Calculated properties

Compound & Case & Functional & Sr–Se nearest-neighbour bond length for charge +3 [Å] & off-center displacement of Sr (charge state +3) [Å] & Sr–Se nearest-neighbour bond length for charge +1 [Å] & off-center displacement of Sr (charge state +1) [Å] & Sr–Se nearest-neighbour bond length for charge -1 [Å] & off-center displacement of Sr (charge state -1) [Å] \\
\hline
alpha-As$_2$Se$_3$ & Sr substitutional on As, Wyckoff position 4e, coordinated by 3 Se at 2.42 Å on average & r²SCAN+rVV10 & 3.04 & 1.42 & 3.07 & 1.26 & 3.00 & 0.84 \\